Calculated properties

## SiCl2 adsorbed on Sc/Si-terminated ScSi(010) (axes c < a < b)
rev-vdW-DF2 results
zero-point energy change on adsorption: 0.01 eV
net Bader charge on the adsorbate: -1.49 e
work function change on adsorption (one adsorbate per 1.16 nm²): 0.86 eV
highest harmonic wavenumber of the adsorbate: 241 cm-1

## elementary step CH$_3$CH(CH$_2$)NC(CH$_3$)NCH(CH$_3$)CH$_3$* + * → CH$_3$CH(CH)NC(CH$_3$)NCH(CH$_3$)CH$_3$* + H* on Co(0001)
optB88-vdW//rev-vdW-DF2 results
remark: the same calculation in rev-vdW-DF2 missed its lab check
activation barrier from the adsorbed reactant: 0.58 eV

## gaseous Cr(CO)3, name: tricarbonylchromium
PBE0-D3(BJ)//ωB97X-D3(BJ) results
remark: not checked against measurements; a ground state's spin is unsure
vertical electron affinity: 1.24 eV
adiabatic electron affinity: 1.39 eV
anion vertical detachment energy: 1.49 eV

## the transition state of the gas-phase abstraction Ru(CH2CHCHCH2)(PhEt) + H → Ru(cyclo[C(CHCH3)CHCHCHCHCH])(CH2CHCHCH2) + H2, doublet path; PhEt: ethylbenzene
ωB97X-D3(BJ) results
magnitude of the imaginary frequency: 1410 cm-1
total Hirshfeld charge on the first reactant's atoms: 0.03 e
net spin population on the first reactant's atoms: 0.52

## L12 ScPd$_3$ [Pm$\bar{3}$m, No. 221]
PBEsol + Boltzmann transport with electron-phonon scattering results
remark: the same calculation in r2SCAN missed its lab check on Hall coefficients for a constant mean free path
ordinary weak-field Hall coefficient at 295 K (negative if electron-like): 0.558 ×10⁻¹⁰ m³/C
phonon-limited Hall mobility at 295 K: 4.9 cm²/(V s)

## PtAl$_2$ [Fm$\bar{3}$m, No. 225], native Pt interstitial
r2SCAN + dilute-defect thermodynamics results
remark: not checked against measurements
effective formation energy at low temperature (stoichiometric crystal): 0.55 eV

## the gas-phase dissociative electron attachment e⁻ + SnMe3Ph → SnMe2Ph + CH3⁻
B2GP-PLYP-D3(BJ)//ωB97X-D3(BJ) results
remark: not checked against measurements
thermochemical threshold energy at 0 K: 2.95 eV

## substitutional H on an O site in amorphous indium gallium oxide (In/Ga = 1/1), mean over sites, E$_F$ = E$_{CBM}$, vs. ½O$_2$ and ½H$_2$
r²SCAN results
remark: a learned potential made the glass; not checked against measurements
formation energy (charge +1): 3.22 eV

## ZrAl [Cmcm, No. 63], complex of one Zr atom on an Al site and one Al vacancy
RPBE results
remark: the same calculation in r2SCAN missed its lab check on diffusion in compounds
migration barrier (along a): 1.62 eV
activation energy of diffusion, formation plus migration (along a, stoichiometric crystal at 300 °C): 4.48 eV
migration barrier (along c): 0.84 eV
activation energy of diffusion, formation plus migration (along c, stoichiometric crystal at 300 °C): 3.70 eV

## gaseous VO(NH2)2, name: diamidooxovanadium
r2SCAN-D4//ωB97X-D3(BJ) results
remark: not checked against measurements
vertical ionization energy: 7.87 eV
adiabatic ionization energy: 7.63 eV
vertical electron affinity: 0.16 eV
adiabatic electron affinity: 0.58 eV
anion vertical detachment energy: 1.31 eV

## Langmuir–Hinshelwood reaction Si$_3$H$_8$* + F* → SiH$_3$SiH$_2$SiH$_2$* + HF* on the Si termination of PtSi(011) (axis convention b < a < c)
rev-vdW-DF2 results
remark: this method missed its lab check; only an estimate, as no saddle converged
activation barrier from the separately adsorbed reactants: 1.78 eV

## substrate-free alpha-Al$_2$O$_3$ film (R$\bar{3}$c corundum) with (10$\bar{1}$0) orientation and 12 layers of cations, Miller indices referred to a 4.8 × 4.8 × 13.0 Å cell, 3 HF adsorbed per 62 Å² surface cell on each side
r2SCAN+rVV10 results
remark: not checked against measurements
change from the bulk in the spacing between cation layers 1 and 2 (counted from the surface, mean of both faces): 0.9 %
change from the bulk in the spacing between cation layers 2 and 3 (counted from the surface, mean of both faces): 2.4 %
change from the bulk in the spacing between cation layers 3 and 4 (counted from the surface, mean of both faces): -0.6 %
change from the bulk in the spacing between cation layers 4 and 5 (counted from the surface, mean of both faces): 0.3 %
change from the bulk in the spacing between cation layers 5 and 6 (counted from the surface, mean of both faces): -0.1 %
change from the bulk in the spacing between cation layers 6 and 7 (counted from the surface, mean of both faces): 0.3 %

## (01$\bar{1}$2) face of α-AlF$_3$ after addition of one AlF$_3$ formula unit, reaction Al* + 3 F* + 3 CH3SH(g) → Al(SCH3)3(g) + 3 HF(g) at the added Al atom (originally bonded to 5 F), periodic surface cell, 1.92 nm² in area
ωB97M-V//r2SCAN+rVV10 results
remark: r2SCAN+rVV10 missed its lab check on which materials etch
overall reaction energy per atom removed: 5.61 eV

## sinoite (Si$_2$N$_2$O), vacancy–B defect pair (V$_\text{N}$–B$_\text{Si}$), charge -1, spin 1/2, about C1 symmetry, nucleus: Si with 1 O at 1.65 Å, 2 N at 1.74 to 1.77 Å and 1 Si at 2.48 Å, 3.43 Å from the atom with the most spin
r2SCAN on HSE06 geometries results
remark: this charge is never the stable one; the isotropic part lacks core polarization
isotropic ²⁹Si hyperfine coupling a: -463 MHz
axial ²⁹Si hyperfine coupling b (A∥ = a + 2b): -19.5 MHz

## V_O defect in the interface region of a-HfO$_2$ on a-InGaZn$_4$O$_7$, 6.6 Å into the amorphous InGaZn4O7 from interface 2, total charge 0, reaction: the O vacancy + H2 → 2 H on its cations
r2SCAN + harmonic transition-state theory results
remark: one path at one site in one model; only H's modes are counted; no tunnelling; not checked against measurements
kinetic isotope effect on the forward rate, hydrogen over deuterium (at 125 °C): 4.6
kinetic isotope effect on the forward rate, hydrogen over deuterium (at 400 °C): 2.9
kinetic isotope effect on the reverse rate, hydrogen over deuterium (at 125 °C): 2.5
kinetic isotope effect on the reverse rate, hydrogen over deuterium (at 400 °C): 1.8

## bare Mo(110), tricarbonyl(cycloheptatriene)molybdenum adsorbed on a full inhibitor layer of aniline (bound by aniline → C6H6N* + ½ H2; 2.6 per nm²), 1.54 nm² cell
rev-vdW-DF2//r2SCAN+rVV10 results
remark: not checked against measurements; its electronic state is in doubt
molecular adsorption energy (negative if bound): -0.62 eV